With GGA-PBEsol, we obtain for random substitution of lithium by aluminum in cubic LiAl₃ (space group Pm3̄m) (5.8 defects per 100 lattice sites, i.e. 23% of the Li sublattice) a typical Li–Li NN distance of 3.99 Å, a typical nearest-neighbor distance from Li to Al of 2.82 Å and a typical Al–Al NN distance of 2.83 Å.

Calculations on the reaction MoOI2* → MoI2* + O* on Si-terminated Mo3Si(110) with optB88-vdW//rev-vdW-DF2 (remark: this method puts whole depositions too far uphill) yield a ΔrE for separately adsorbed species of 0.24 eV.